| Compound | Symmetry | Case | Theory | Result | measured |
|---|---|---|---|---|---|
| platinum disulfide | - | two-dimensional structure, in the unit cell of PtSe2 | HSEsol | valence band maximum below the vacuum level 6.81 eV | - |
| Sr2ZrSnO6 | P4/mmm | at 2.5 GPa | DFT (PBEsol) | computed bandgap energy 3.78 eV | - |
| ordered MoS1.75Se0.25 | R3m | in the unit cell of Sn4S7Se | DFT (PBE) | total magnetic moment per atom 0.17 μ_B/atom | - |
| modified-fluorite ruthenium(IV) oxide | - | - | DFT (PBEsol) | E_form -1.11 eV/atom | RuO2 (P42/mnm): formation enthalpy -305 kJ/mol |